When a bilayer with MoTe2 on top of WSSe is calculated with r2SCAN+rVV10 with HSE06 band edges (remark: this method failed a lab check: barrier for holes), the hole barrier from the lower sheet into the upper is -0.161 eV.